Computed values

SrBi2O6 in P-31m, Ge substituting for Bi, 1 in 6; LDA+U; net spin moment of the cell: 1 μB; largest spin moment on one atom: 0.127 μB
K3Mn2O8 in R-3m, neutral Mn monovacancy, supercell size: 26 atoms, reference: pure elements; mBEEF (remark: doubtful: it includes the strain energy of another functional's geometry); formation energy: 12.05 eV